low-cristobalite SiO2(101) carrying 4.9 surface-bound Cl per nm², Mo(CO)6 adsorbed, 1.63 nm² slab cell, gas phase at 10 Pa / transition-state theory on HSE06-D3(BJ)//r²SCAN+rVV10 (remark: not checked against measurements) / log10 θ_mol,eq (fractional, non-reactive) at 250 °C: -8.6